Simulation summary

beta-Sn (space group I41/amd, No. 141); PET-OMat-S (machine-learned potential); lowest optical phonon at the zone centre (negative if imaginary) 58.97 cm⁻¹